| Compound | Symmetry | Theory | Rigidity modulus [GPa] | Young's modulus [GPa] |
|---|---|---|---|---|
| tetragonal K2Th3As3S2 | I4/mmm, tetragonal | r2SCAN+rVV10 | 28 | 74 |
| orthorhombic KZnSiO2(BO3) | P212121, orthorhombic | r2SCAN | 19 | 50 |
| AgIrO3 | F-43m | r2SCAN | 68 | 180 |
| Fe2Co3NiCuTe | R-3m | r2SCAN | 29 | 76 |
| NaRh5P3 | Pnma | r2SCAN | 65 | 174 |
| rhombohedral RbNiVO4 | R-3, rhombohedral | r2SCAN+U | 24 | 64 |
| tetragonal LuBiO4 | P4/nbm, tetragonal | r2SCAN+rVV10 | 29 | 82 |
| trigonal Hf2Zr7InC8Sb | P3m1, trigonal | r2SCAN | 117 | 287 |